Computed values

1. BYF (C2/m, no. 12): r2SCAN meta-GGA √⟨u_a²⟩ of Ba at 298 K 0.095 Å, rms displacement u$_{rms}$ of Ba along [010] at T = 298 K 0.085 Å, r.m.s. amplitude of thermal vibration of Ba along the c-axis at T = 298 K 0.096 Å, √⟨u_a²⟩ of Y at 298 K 0.072 Å, rms displacement u$_{rms}$ of Y along [010] at T = 298 K 0.073 Å, r.m.s. amplitude of thermal vibration of Y along the c-axis at T = 298 K 0.071 Å
2. BiCrGeO6 (P42nm): r²SCAN+U r.m.s. amplitude of thermal vibration of O along the c-axis at T = 298 K 0.061 Å, O RMS displacement ⊥ c at 298 K 0.078 Å
3. lanthanum magnesium titanate (P2$_{1}$/c, no. 14): r2SCAN meta-GGA phonon-induced slope of E$_{g}$(T) at 300 K without thermal expansion -0.62 meV/K, constant-volume zero-point band-gap renormalisation -544 meV, explicit electron-phonon contribution to the E$_{g}$ shift at 300 K (zero-point plus thermal) -631 meV
4. sodium yttrium oxide (C2/c, no. 15): r2SCAN meta-GGA √⟨u_a²⟩ of O at 298 K 0.077 Å, rms displacement u$_{rms}$ of O along [010] at T = 298 K 0.076 Å, r.m.s. amplitude of thermal vibration of O along the c-axis at T = 298 K 0.079 Å
5. K$_{2}$PtC$_{2}$ (potassium platinum carbide) (P$\bar{3}$m1, no. 164), electron carriers: r²SCAN+SOC (remark: The undoped crystal's own electrons and holes change the coefficient by 10 μV/K or more up to 10¹⁸ per cm³ at 600 K and up to 10¹⁹ at 900 K, and the second set's often at heavier doping and lower temperature too. Those values hang on the gap, and on giving electrons and holes the same relaxation time. r2SCAN usually makes a gap too narrow. HSE06 gives these bands a gap of 1.32 eV) absolute Seebeck coefficient S(T = 900 K) at doping level N = 1e+18 cm⁻³ -164 uV/K, absolute Seebeck coefficient S(T = 900 K) at doping level N = 1e+19 cm⁻³ -388 uV/K, absolute Seebeck coefficient S(T = 900 K) at doping level N = 1e+20 cm⁻³ -234 uV/K, absolute Seebeck coefficient S(T = 900 K) at doping level N = 1e+21 cm⁻³ -79 uV/K
6. Tl2Nb3Br9 (C2/m), at 300 K: r²SCAN+rVV10 κ$_{lat}$ (a axis) 0.46 W/(m·K), κ$_{lat}$ (b axis) 0.33 W/(m·K), lattice thermal conductivity along the c axis 0.40 W/(m·K)
7. Zr$_{2}$Nb$_{2}$C$_{3}$ (zirconium niobium carbide) (C2/m, no. 12), Zr 3d5/2 XPS peak: HSE06 hybrid DFT binding energy with respect to E$_{F}$ 178.12 eV
8. BaSrZnF$_{6}$ (barium strontium zinc fluoride) (P$\bar{3}$1c, no. 163): r2SCAN meta-GGA (remark: has imaginary modes; without LO-TO splitting) maximum zone-center phonon frequency (no LO-TO splitting) 420 1/cm
9. CdBeGe$_{2}$As$_{4}$ (I$\bar{4}$, no. 82), evaluated at temperature T = 600 K: r2SCAN meta-GGA κ$_{lat}$ (a axis) 6.8 W/(m·K), κ$_{lat}$ (b axis) 6.8 W/(m·K), lattice thermal conductivity along the c axis 5.5 W/(m·K)
10. Ca$_{5}$ZnO$_{6}$ (calcium zinc oxide) (C2/m, no. 12), electron carriers: HSE06+SOC peak thermoelectric power factor per relaxation time at 300 K 2.6 ×10¹⁰ W/(m K² s), peak thermoelectric power factor per relaxation time at 600 K 7.2 ×10¹⁰ W/(m K² s), peak thermoelectric power factor per relaxation time at 900 K 16 ×10¹⁰ W/(m K² s)
11. AgTa$_{2}$F$_{12}$ (silver tantalum fluoride) (P$\bar{1}$, no. 2): r²SCAN+rVV10 linear strain along a (%) per 1% increase in volume 0.47, percent change in lattice parameter b per 1% change in volume 0.31, percentage change in lattice constant c for a volume change of 1% 0.28
12. Ag$_{2}$SiTe$_{2}$Se (Cmc2$_{1}$, no. 36): r²SCAN and r²SCAN+rVV10 static relative permittivity 12.2